Relaxed structures from a DFT study of the gas-phase ligand exchange HfH2F2 + AlH3 → HfH3F + AlH2F

They can include metastable forms and fragments. Learned potentials proposed many of the starting structures.

A free molecule (1 F, 3 H and 1 Hf atoms, singlet), relaxed in ωB97X-D3(BJ):
5
pbc="F F F"
Hf -0.013 0 -0.013
F 1.271 0.027 1.367
H -0.789 1.677 -0.142
H -1.301 -1.269 0.391
H 0.832 -0.435 -1.604

The reactants' complex (1 Al, 2 F, 5 H and 1 Hf atoms, singlet), relaxed in ωB97X-D3(BJ):
9
pbc="F F F"
Hf 1.047 -0.065 -0.304
F 2.366 0.891 0.685
F 1.755 -1.761 -0.81
H -0.517 1.35 0.259
H 0.863 0.868 -1.883
Al -1.481 0.039 0.527
H -2.922 0.024 1.135
H -0.976 -0.662 -0.877
H -0.136 -0.683 1.266
